At the PBEsol ΔSCF on HSE06 geometries level, a Si atom (bonded to 3 Si at 2.37 to 2.42 Å; 0.0 Å from the defect's centre; 0.2 Å into the Si from the interface) at a Si dangling bond (backed by three Si) (charge -1; 0.2 Å into the Si from the interface) in a stack of HfSiO4 on Si(001) (remark: atoms' shifts narrowly missed their lab check; one small model of the interface; the frozen core made Si's shifts 12% too large in test molecules) shows a Si 2p core-level binding-energy shift ΔE<sub>B</sub> from the average peak position inside the pristine silicon of -1.24 eV, an initial-state (IS) core-level shift ΔE<sub>IS</sub> of Si 2p, with the mean binding energy inside the defect-free silicon taken as zero of -1.16 eV and a final-state contribution to the Si 2p core-level shift relative to the mean line inside defect-free Si of -0.08 eV.
According to PBEsol ΔSCF on HSE06 geometries, a Si atom (bonded to 4 N at 1.67 to 1.82 Å; 3.1 Å from the defect's centre; 6.9 Å into the amorphous Si3N4 from the interface) at an N vacancy (charge +1; 4.6 Å into the amorphous Si3N4 from the interface) in a stack of SiO<sub>2</sub>/Si<sub>3</sub>N<sub>4</sub> (remark: atoms' shifts narrowly missed their lab check; one small model of the interface; the frozen core made Si's shifts 12% too large in test molecules; not converged with the cell's size) has a ΔBE (Si 2p, same atom, with defect minus without) of 0.02 eV and a Si 2p chemical shift due to initial-state effects, relative to the same atom in the defect-free system of 0.03 eV.
According to PBEsol ΔSCF on HSE06 geometries, a Si atom (bonded to 3 O at 1.60 to 1.63 Å and 1 S at 2.10 Å; bonded to the added S; 2.2 Å into the amorphous SiO2 from the interface) at an N dangling bond (backed by two Si) with S in place of the N (charge 0; 2.1 Å into the amorphous SiO2 from the interface) in a stack of nitrided SiO2 on Si(001) (remark: atoms' shifts narrowly missed their lab check; one small model of the interface; the frozen core made Si's shifts 12% too large in test molecules; includes this model's interface dipole) has a Si 2p core-level binding-energy shift ΔE<sub>B</sub> from the average peak position inside the pristine silicon of 3.20 eV, an initial-state (IS) core-level shift ΔE<sub>IS</sub> of Si 2p, with the mean binding energy inside the defect-free silicon taken as zero of 1.53 eV and a final-state contribution to the Si 2p core-level shift relative to the mean line inside defect-free Si of 1.67 eV.
At the r2SCAN ΔSCF on HSE06 geometries level, a Si atom (bonded to 1 H at 1.48 Å, 2 Si at 2.34 Å and 1 Ge at 2.35 Å; 0.9 Å into the Si0.75Ge0.25 from the interface) in a stack of SiO2 on Si0.75Ge0.25(110) strained to Si (remark: atoms' shifts narrowly missed their lab check; one small model of the interface; the frozen core made Si's shifts 12% too large in test molecules) shows a Si 2p binding energy shift relative to the average inside the Si<sub>0.75</sub>Ge<sub>0.25</sub> layer of -0.22 eV.
At the PBEsol ΔSCF on r2SCAN geometries level, Bi on Si's site in diamond cubic Si (Fd-3m) (charge +1, atom: Si with 3 Si at 2.34 Å and 1 Bi at 2.62 Å, 2.6 Å from the defect) (remark: such values missed their lab check; one k-point can split like atoms by about 0.3 eV; the frozen core may make Si's shifts 10 to 20% too large) shows a binding-energy shift of the Si 2p photoemission peak from its position in the defect-free material of 0.47 eV.
According to r2SCAN ΔSCF on HSE06 geometries, a Si atom (bonded to 1 O at 1.66 Å and 3 C at 1.88 to 1.90 Å; 0.6 Å into the 4H-SiC from the interface at the Si face (0001) of 4H-SiC) in a stack of model 3 of the polar SiO<sub>2</sub>/4H-SiC interfaces (remark: atoms' shifts narrowly missed their lab check; one small model of the interface; the frozen core made Si's shifts 12% too large in test molecules) has a ΔE<sub>B</sub>(Si 2p) referenced to the average line position inside the 4H-SiC layer of 0.66 eV.
According to PBEsol ΔSCF on r2SCAN geometries, N<sub>C</sub>–As<sub>Si</sub> in 4H-SiC (P6<sub>3</sub>mc, no. 186) (4H polytype, charge 0, on the Si site with 4 C at 1.88 to 1.89 Å and the C site with 4 Si at 1.88 to 1.90 Å, atom: Si with 1 N at 1.77 Å and 3 C at 1.86 to 1.90 Å, 1.8 Å from the defect) (remark: such values missed their lab check; the frozen core may make Si's shifts 10 to 20% too large) has a Si 2p BE shift referenced to the same crystallographic site in the pristine host of 0.30 eV and a Si 2p XPS chemical shift vs. the mean of all silicon sites in the defect-free crystal of 0.28 eV.
According to r2SCAN ΔSCF on HSE06 geometries, a Si atom (bonded to 1 H at 1.45 Å and 3 O at 1.62 to 1.66 Å; bonded to the added H; 1.5 Å into the amorphous SiO2 from the interface) at an O vacancy with added 2 H (charge 0; 0.3 Å into the amorphous SiO2 from the interface) in a stack of m-HfO<sub>2</sub>(001) on a-SiO<sub>2</sub> (remark: atoms' shifts narrowly missed their lab check; one small model of the interface; atoms move off their sites; the frozen core made Si's shifts 12% too large in test molecules) has a Si 2p chemical shift from the average binding energy in the bulk-like region of the amorphous SiO<sub>2</sub> in the absence of the defect of -0.64 eV.